Calculated properties

Q: What does PBEsol give for ordered SrSe0.5Te0.5 in R-3m?
A: The crystal density is 4.835 g/cc, the mean nearest-neighbour distance is 3.169 Å, the cell parameter a is 4.519 Å, the c is 22.24 Å and the average distance from the Sr site to its 6 nearest neighbors is 3.202 Å.